Computed values

Crystal	Case	Method	Result
α-quartz SiO2(0001) with 9.7 geminal silanols per nm², then modified (added HF: 0.7 per nm²)	recoil ejection of F from the surface, T = 0 K, cell area A = 1.44 nm², outward recoil ⊥ surface, F bound to 1 surface Si, height −2.44 Å relative to the topmost atom	r2SCAN	bond length d_F–Si to the substrate before the impulse 1.59 Å; q_Bader of the kicked F (before the kick) -0.84 e; mean Bader charge on the bonded Si neighbors before the kick 3.24 e
OH/H-terminated Si(100)-(2×1) (one of each per dimer, all OH on the same side of the row) after replacement of 3.4 OH per nm² by F	recoil ejection of F from the surface, F knocked outward at 0° to the surface normal, no atom higher, 1 F-Si bond to the substrate, 1.18 nm² supercell at 0 K	r2SCAN	bond length d_F–Si to the substrate before the impulse 1.62 Å; q_Bader of the kicked F (before the kick) -0.86 e